{"compound": "cristobalite-like germanium diselenide", "space_group": "No. 122", "system": "substitutional S impurity at the Se site", "method": "HSE06 hybrid DFT", "remark": "this charge state isn't settled", "nearest-neighbour S–Ge distance, charge state 0 [Å]": 2.24, "S displacement from the ideal lattice site, charge state 0 [Å]": 0.13, "nearest-neighbour S–Ge distance, charge state -2 [Å]": 2.23, "S displacement from the ideal lattice site, charge state -2 [Å]": 0.20}
{"compound": "Hf(OtBu)4 adsorbed on bare W(110)", "system": "coverage 0.67 per nm², intact", "method": "rev-vdW-DF2", "remark": "the same calculation in r2SCAN+rVV10 missed its lab check", "binding energy to the surface (negative if bound) [eV]": -2.73}
{"compound": "low-density amorphous structure of InGaZnO4 at 5.24 grams per cubic centimetre", "system": "In atom (bonded to 5 O; 2.64 Å from the defect) at interstitial H (charge +1; as a hydroxyl; nearest metals In at 2.6 Å, Zn at 2.7 Å, Zn at 2.7 Å, Zn at 2.7 Å and Ga at 3.3 Å)", "method": "r2SCAN meta-GGA", "remark": "not checked against measurements; a learned potential made the glass; without the cell's charged background, about 0.2 eV higher per unit of positive charge; with the core hole its sign may differ", "initial-state In 1s core-level binding energy shift relative to the In average in the defect-free film [eV]": 0.63, "change in the atom's initial-state In 1s binding energy on introducing the defect [eV]": 0.31}
{"compound": "gaseous Mo(NtBu)(OH)2", "system": "name: (tert-butylimido)dihydroxomolybdenum", "method": "ωB97M-V//ωB97X-D3(BJ)", "remark": "a ground state's spin is unsure", "electronic energy difference (triplet minus singlet) [eV]": 0.08}
{"compound": "nickel monosilicide", "space_group": "No. 62", "system": "random vacancies on the Si sublattice, 12.0 per 100 lattice sites, or 24% of the Si sites", "method": "GGA-PBEsol", "remark": "the lattice partly rebuilt itself on relaxing; a cell changed shape, which a film might not allow", "typical Si–Si nearest-neighbor distance [Å]": 2.57, "typical nearest-neighbor distance from Si to Ni [Å]": 2.26, "typical Ni–Ni nearest-neighbor distance [Å]": 2.49}
{"compound": "wurtzite AlN", "space_group": "P63mc", "system": "interstitial N, charge +1, spin 1, about Cs symmetry", "method": "DD-PBE0 on HSE06 geometries", "remark": "such values missed their lab check; not corrected for spin contamination; values under 150 MHz may be the supercell's", "spin-spin dipolar zero-field splitting parameter D [MHz]": 18957, "magnitude of the zero-field splitting parameter E (spin-spin contribution only) [MHz]": 7}
{"compound": "the gas-phase dissociative electron attachment e⁻ + CHF2CF2CH2F → CH2FCF2⁻ (as loosely held pieces) + CHF2", "system": "parent molecule: 1,1,2,2,3-pentafluoropropane", "method": "ωB97M-V//ωB97X-D3(BJ)", "remark": "not checked against measurements", "0 K thermochemical threshold energy [eV]": 1.78}
{"compound": "β-Si3N4(0001) with NH2 and NH coverages of 6.0 and 6.0 nm⁻²", "system": "etch step (*N)2ZrF2 + H2O(g) → (*N)ZrF2(OH) + *NH (H2O breaking the Zr-N back bond; once the site has reacted with 1 HF; Zr in place of the reacting Si atom; the site also has a dative bond to *NH; the site also has a dative bond to *NH2), 1.50 nm² cell", "method": "r2SCAN+rVV10", "remark": "not checked against measurements; other bonds change too", "energy of reaction from isolated reactants to product at the most favorable site sampled [eV]": -0.95}